According to DFT-PBEsol, Ta2Ti2CN (P3m1) has a c-axis resistivity–mean free path product of 11.93 10⁻¹⁶ Ω m².
At the DFT-PBEsol level, TaNbAu$_{2}$ intermetallic (P4/mmm) shows a c-axis resistivity–mean free path product of 13.08 10⁻¹⁶ Ω m², a polycrystalline Poisson's ratio ν (Hill average) of 0.339, a polycrystalline longitudinal sound velocity of 4.358 km/s, an isotropic aggregate V$_{S}$ of 2.152 km/s and a Debye temperature from elastic constants of 279.9 K.
At the DFT-r2SCAN level, LaHf2Ga2 (I4/mmm) shows a c-axis resistivity–mean free path product of 9.694 10⁻¹⁶ Ω m².
At the DFT-r2SCAN level, ZrRhPt (P63/mmc) (on the lattice of TiRhPt) shows a c-axis resistivity–mean free path product of 9.693 10⁻¹⁶ Ω m².
At the DFT-r2SCAN level, PdIrGe (palladium iridium germanide) (P6$_{3}$mc) shows a c-axis resistivity–mean free path product of 21.10 10⁻¹⁶ Ω m².
At the BEEF-vdW level, Ti$_{2}$PtN (titanium platinum nitride) (R$\bar{3}$m) shows a c-axis resistivity–mean free path product of 41.38 10⁻¹⁶ Ω m².
At the DFT-r2SCAN level, ScAgSn2 (P4/mmm) shows a c-axis resistivity–mean free path product of 11.22 10⁻¹⁶ Ω m².
At the DFT-PBEsol level, MgTiCu$_{2}$Ga$_{2}$ intermetallic (P$\bar{3}$m1) (in the unit cell of MgScCu$_{2}$Ga$_{2}$) shows a c-axis resistivity–mean free path product of 14.40 10⁻¹⁶ Ω m².
According to DFT-r2SCAN, Hf$_{5}$In intermetallic (P$\bar{6}$2m) has a c-axis resistivity–mean free path product of 18.48 10⁻¹⁶ Ω m².
At the DFT-r2SCAN level, LaPdIrGe$_{2}$ (lanthanum palladium iridium germanide) (I$\bar{4}$m2) (in the unit cell of LaCoIrGe$_{2}$) shows a c-axis resistivity–mean free path product of 17.45 10⁻¹⁶ Ω m².
At the DFT-r2SCAN level, Lu2PtAl3 (R-3m) shows a c-axis resistivity–mean free path product of 10.90 10⁻¹⁶ Ω m².
According to DFT-r2SCAN, Ti$_{2}$Ru intermetallic (P4/mmm) has a c-axis resistivity–mean free path product of 16.62 10⁻¹⁶ Ω m².
At the DFT-r2SCAN level, ZrTaAg intermetallic (P4/nmm) shows a c-axis resistivity–mean free path product of 16.79 10⁻¹⁶ Ω m².
According to DFT-r2SCAN, NbSiSb (P4/nmm) has a c-axis resistivity–mean free path product of 53.77 10⁻¹⁶ Ω m².
According to DFT-PBEsol, Y2RuZn2 (I4/mmm) has a c-axis resistivity–mean free path product of 10.28 10⁻¹⁶ Ω m², a polycrystalline Poisson's ratio ν (Hill average) of 0.316, a polycrystalline longitudinal sound velocity of 4.331 km/s, an isotropic aggregate V$_{S}$ of 2.247 km/s and a Debye temperature from elastic constants of 278.5 K.
According to DFT-PBEsol, ZrAuAl intermetallic (P6$_{3}$mc) (in the unit cell of ZrAuGa) has a c-axis resistivity–mean free path product of 36.89 10⁻¹⁶ Ω m².
According to DFT-r2SCAN, CaRuCuSi$_{2}$ (calcium ruthenium copper silicide) (I$\bar{4}$m2) has a c-axis resistivity–mean free path product of 19.04 10⁻¹⁶ Ω m².
According to DFT-PBEsol, Ag$_{3}$AuSn$_{2}$ intermetallic (P$\bar{3}$m1) has a c-axis resistivity–mean free path product of 10.72 10⁻¹⁶ Ω m².
At the DFT-r2SCAN level, Nb$_{4}$CN (I$\bar{4}$m2) shows a c-axis resistivity–mean free path product of 25.38 10⁻¹⁶ Ω m².
At the DFT-r2SCAN level, YAu$_{2}$Ga$_{3}$ intermetallic (P6/mmm) shows a c-axis resistivity–mean free path product of 13.80 10⁻¹⁶ Ω m².
At the r2SCAN+rVV10 level, RhAuSn$_{2}$ intermetallic (P$\bar{3}$m1) shows a c-axis resistivity–mean free path product of 18.34 10⁻¹⁶ Ω m².
At the DFT-PBEsol level, Cu$_{5}$Mg intermetallic (R32) shows a c-axis resistivity–mean free path product of 8.026 10⁻¹⁶ Ω m².
At the DFT-PBEsol level, Cd$_{2}$ScGe (cadmium scandium germanide) (P4/mmm) (in the unit cell of Mg$_{2}$ScGe) shows a c-axis resistivity–mean free path product of 16.20 10⁻¹⁶ Ω m².
According to DFT-PBEsol, LaZnN (lanthanum zinc nitride) (P4$_{2}$/mmc) (in the unit cell of LaNiN) has a c-axis resistivity–mean free path product of 16.65 10⁻¹⁶ Ω m².
At the DFT-PBEsol level, LiAuTe$_{2}$ (lithium gold telluride) (P3m1) shows a c-axis resistivity–mean free path product of 277.2 10⁻¹⁶ Ω m².
According to DFT-r2SCAN, AgAuSn$_{4}$ intermetallic (P4/mmm) has a c-axis resistivity–mean free path product of 9.324 10⁻¹⁶ Ω m².
At the DFT-r2SCAN level, CuAl5 (P-62m) shows a c-axis resistivity–mean free path product of 5.586 10⁻¹⁶ Ω m².
According to DFT-PBEsol, BaLaCu2Sb2 (P-3m1) (remark: doubtful) has a c-axis resistivity–mean free path product of 231.5 10⁻¹⁶ Ω m².
At the DFT-r2SCAN level, Nb$_{2}$PtNi intermetallic (P4/mmm) shows a c-axis resistivity–mean free path product of 8.060 10⁻¹⁶ Ω m².
At the DFT-r2SCAN level, AlB2-type ZrB2 (P6/mmm) shows a c-axis resistivity–mean free path product of 24.06 10⁻¹⁶ Ω m².
According to DFT-r2SCAN, Y3ZnAl2 (P4/mmm) (on the lattice of Sc3ZnAl2) has a c-axis resistivity–mean free path product of 28.63 10⁻¹⁶ Ω m².
At the DFT-r2SCAN level, Ta$_{2}$WRu$_{2}$ intermetallic (I4mm) (in the unit cell of Ta$_{2}$WMo$_{2}$) shows a c-axis resistivity–mean free path product of 10.28 10⁻¹⁶ Ω m².